First-principles data

Crystal, Case, Method, Remark, "log10 of the first-order rate constant for reaction of the adsorbed species, in s⁻¹, at 250 °C"
a-SiO2 slab with 4.1 surface OH per nm², "reaction O-[C3H9Si]* + InMe3 → O-InMe2* + [C3H9Si]Me (InMe3 = trimethylindium) at a full inhibitor layer of (dimethylamino)trimethylsilane (bound by SiMe3(NMe2) + H* → SiC3H9* + C2H7N; 2.8 per nm²), less one molecule per cell,, cell footprint 1.45 nm², gas pressure set to 10 Pa", transition-state theory on optB88-vdW//r²SCAN+rVV10, not checked against measurements; one patch of a glass that a learned potential made; the slab has a lower form; with estimated vibrations, -8.6
a-Si3N4 with an areal density of 4.3 per nm² for NH2 and 4.3 per nm² for NH, "reaction N-H* + HfCp(NMe2)3 → N-Hf(C5H5)(NMe2)2* + HNMe2 (HfCp(NMe2)3 = (cyclopentadienyl)tris(dimethylamido)hafnium) at a full inhibitor layer of butyltrihydroxysilane (bound by Si(nBu)(OH)3 + NH2* → SiC4H11O3* + NH3; 3.4 per nm²), less one molecule per cell,, cell footprint 1.16 nm², gas pressure set to 10 Pa", transition-state theory on ωB97M-V//r²SCAN+rVV10, not checked against measurements; an unconfirmed saddle; its edge-sharing tetrahedra may be unusually reactive; one patch of a glass that a learned potential made; the reference layer relaxed to a lower form; the slab has a lower form; with estimated vibrations, -8.3